First-principles data

Q: What does HSE06 give for Ag3NiPd3O8 (C2/m, #12)?
A: The theoretical bandgap is 0.00 eV.

Task: estimate the HSE06 result for Rb2PbUS4 (P2/m, #10).
Answer: theoretical bandgap 2.48 eV

Task: estimate the HSE06 result for YAsTe (P4/nmm).
Answer: theoretical bandgap 0.00 eV

Task: estimate the HSE06 result for K3Y(AsO4)2 (P-3m1, #164).
Answer: theoretical bandgap 5.87 eV